DFT results

Task: estimate the DFT (r2SCAN) result for Fe6Ge2C [P4/mmm].
Answer: resistivity times mean free path along worst axis 35.1 ×10⁻¹⁶ Ω m² and spin polarisation of current 11 %

Task: estimate the DFT (r2SCAN) result for Mg6AgAu [P-6m2].
Answer: resistivity times mean free path along worst axis 11.9 ×10⁻¹⁶ Ω m²

Task: estimate the DFT (r2SCAN) result for Rh$_2$ZrY [No. 123].
Answer: resistivity times mean free path along worst axis 10.9 ×10⁻¹⁶ Ω m²

Q: What does DFT (r2SCAN) give for Pd$_6$YP$_4$ [No. 187]?
A: The resistivity times mean free path along worst axis is 32.7 ×10⁻¹⁶ Ω m².

Q: What does DFT (r2SCAN) give for Rh$_5$HfSi [No. 123]?
A: The resistivity times mean free path along worst axis is 11.6 ×10⁻¹⁶ Ω m².

Q: What does DFT (r2SCAN) give for ordered LaGe$_{0.5}$Si$_{1.5}$ [No. 44]?
A: The resistivity times mean free path along worst axis is 16.3 ×10⁻¹⁶ Ω m².

Q: What does DFT (r2SCAN) give for AuLaSrSi$_3$ [No. 69]?
A: The resistivity times mean free path along worst axis is 37.8 ×10⁻¹⁶ Ω m².

Task: estimate the r²SCAN+rVV10 result for 1T-moly disulfide [No. 164].
Answer: resistivity times mean free path along worst axis 55.3 ×10⁻¹⁶ Ω m²

Task: estimate the r²SCAN+rVV10 result for BiCa$_2$Sb$_2$ [No. 127].
Answer: resistivity times mean free path along worst axis 29.4 ×10⁻¹⁶ Ω m²

Q: What does DFT (r2SCAN) give for Pd$_2$NiTa [No. 139]?
A: The resistivity times mean free path along worst axis is 15.7 ×10⁻¹⁶ Ω m².

Q: What does r²SCAN+rVV10 give for Ta$_2$KTe$_4$ [No. 12]?
A: The resistivity times mean free path along worst axis is 101 ×10⁻¹⁶ Ω m².

Q: What does DFT (r2SCAN) give for PbPdCa [No. 189]?
A: The resistivity times mean free path along worst axis is 23.0 ×10⁻¹⁶ Ω m².